DFT results

## Ca₅VP₄ [R-3m]
r2SCAN meta-GGA results
calculated least direct gap: 1.21 eV

## Ti2(CN2)N2 [Immm]
r2SCAN+rVV10 results
calculated least direct gap: 0.97 eV

## MgTa₂O₅ [Cmc2₁]
r2SCAN meta-GGA results
calculated least direct gap: 0.79 eV

## Li₃RuO₄ [P2/c]
HSE06 hybrid DFT results
calculated least direct gap: 2.84 eV